Formula	System	Functional	Remark	log10 of the rate coefficient for crossing the barrier, in s⁻¹, at 100 °C	log10 of the rate coefficient for crossing the barrier, in s⁻¹, at 200 °C	log10 of the rate coefficient for crossing the barrier, in s⁻¹, at 300 °C	log10 of the rate coefficient for crossing the barrier, in s⁻¹, at 400 °C
amorphous SiO2 with 4.1 OH/nm²	reaction O-H* + O-PCl2* → (O)2PCl* + HCl (later ligand exchange; following O-H* + PCl3 → O-PCl2* + HCl; the grafted P is bonded to one O of the surface), 1.45 nm² cell	transition-state theory on RPBE//r²SCAN+rVV10	r2SCAN+rVV10 missed its lab check on barriers; one patch of a glass that a learned potential made	-0.3	2.3	4.0	5.2